With HSE, we obtain for the cesium lead zirconium oxide Cs₂PbZr₃O₈ (#160) a computed least direct gap of 4.71 eV, a computed band gap with spin-orbit coupling of 4.54 eV and a computed least direct gap with spin-orbit coupling of 4.57 eV.